Computed values

DFT (PBEsol) predicts that a (001) film of Li4NH (about 10 Å thick) has an electron affinity (EA) of 1.42 eV.
r2SCAN+rVV10 gives a (110)-oriented zinc-blende BiGa surface (11.2 Å slab) an electron affinity (EA) of 4.08 eV.
RPBE+D3 gives a sheet of SnSSe (P3m1) (3 layers) (remark: doubtful) an electron affinity (EA) of 4.84 eV.
PBE+D3(BJ) gives an ultrathin sheet of CO₂Ti₂ (I-4m2) (number of layers: 1) an electron affinity (EA) of 5.72 eV.
PBE+rVV10L predicts that an ultrathin sheet of SbSe₃Sr (R-3) (N = 2 layers) has an electron affinity (EA) of 4.66 eV.
r2SCAN meta-GGA gives a (010)-oriented Al₆AsP₂Sb₃ surface (Cm) (18.6 Å slab) an electron affinity (EA) of 4.31 eV.
DFT (PBE) predicts that a (11-20)-oriented Hg₂S₂SeZn surface (P3m1) (10.4 Å slab) has an electron affinity (EA) of 4.78 eV.
DFT (PBE) gives a (110)-oriented HfO₄Si surface (F-43m) (8.7 Å slab) an electron affinity (EA) of 5.04 eV.
PBE0@PBE predicts that a (110)-oriented zinc-blende GaN surface (9.5 Å slab) has an electron affinity (EA) of 3.56 eV. Experimentally, GaN (P63mc) has an electron affinity of 4.11 eV.
DFT (PBEsol) gives a (110)-oriented slab of AsGa (thickness ≈ 8 Å, N substituted for the outermost As) an electron affinity (EA) of 4.95 eV.
DFT (PBEsol) gives a (010)-oriented marcasite-type OsP₂ surface (Pnnm) (5.9 Å slab) an electron affinity (EA) of 5.00 eV.
vdW-DF-cx predicts that the (001) facet of halite (ClNa) (14.0 Å slab) has an electron affinity (EA) of 1.16 eV. In the lab, ClNa (Fm-3m) shows an electron affinity of 0.5 eV (single crystal, from Ag vacuum threshold minus Ag contact barrier, internal photoemission threshold).
PBE+D3(BJ) predicts that an ultrathin sheet of In₆S₃Se₂Te (Cm) (N = 2 layers) (remark: doubtful) has an electron affinity (EA) of 4.95 eV.
DFT (PBEsol) predicts that a (10-10)-oriented MgS surface (P6₃mc) (3.4 Å slab) has an electron affinity (EA) of 2.23 eV.
PBE+D3(BJ) predicts that the (110) surface of chalcopyrite Ga2PAs (I-42d) (17.7 Å film) has an electron affinity (EA) of 4.03 eV.
r2SCAN+rVV10 gives the (010) surface of LiInSe2 (Pna21) (8.6 Å film) an electron affinity (EA) of 4.10 eV.
HSE06@PBE predicts that an ultrathin sheet of ordered InTe₀.₅Se₀.₅ (Cm) (N = 2 layers) (remark: doubtful) has an electron affinity (EA) of 4.20 eV.
revPBE predicts that a (100)-oriented monoclinic AlNbO₄ surface (C2/m) (5.8 Å slab) has an electron affinity (EA) of 3.84 eV.
RPBE gives a (110)-oriented slab of MgO (film thickness ~7 Å) an electron affinity (EA) of 2.57 eV.
r2SCAN meta-GGA gives the (010) surface of Ga2AlPAs2 (Imm2) (11.9 Å film) an electron affinity (EA) of 4.20 eV.
DFT (PBEsol) predicts that the (111) surface of cubic BaF2 (Fm-3m) (7.2 Å film) has an electron affinity (EA) of 1.15 eV.
r2SCAN meta-GGA gives the (110) surface of Cs2SiF6 (Fm-3m) (9.4 Å film) an electron affinity (EA) of 0.81 eV.
PBEsol+D3 gives an ultrathin sheet of BiSb₃Te₆ (Pm) (N = 2 layers) an electron affinity (EA) of 4.37 eV.
DFT (PBE) predicts that the neutral point defect V_Se (site 3 of 6) in a sheet of Bi₃SbSe₆ (20-atom host supercell) has an electron affinity (EA) of 4.72 eV.
r2SCAN meta-GGA gives a (010)-oriented ordered Hf₀.₂₅Zr₀.₂₅Ti₀.₅O₂ surface (Imm2) (10.1 Å slab) an electron affinity (EA) of 5.25 eV.
r2SCAN meta-GGA predicts that the (001) surface of MgGeO3 (C2/m) (17.2 Å film) has an electron affinity (EA) of 4.63 eV.
PBE0@PBE gives an ultrathin sheet of S₂SnZn (R3m) (N = 4 layers) (remark: doubtful) an electron affinity (EA) of 3.79 eV.
DFT (PBEsol) gives the (110) surface of zinc-blende CdS (F-43m) (8.2 Å film) an electron affinity (EA) of 4.34 eV. Measurements on CdS (P63mc) find an electron affinity of 4.5 eV (n-type).
PBEsol+D3(BJ) predicts that a (100)-oriented ordered Sn₀.₅Si₀.₅O₂ surface (P-42₁m) (4.5 Å slab) has an electron affinity (EA) of 5.34 eV.
WC gives an ultrathin sheet of MgO₃Ti an electron affinity (EA) of 1.74 eV.
PBE+D3(BJ) gives the (11-20) surface of GaAl4As5 (R3m) (4.1 Å film) an electron affinity (EA) of 3.76 eV.
DFT-LDA predicts that an ultrathin sheet of Sb₂SeTe₂ (R3m) (N = 2 layers) (remark: doubtful) has an electron affinity (EA) of 5.06 eV.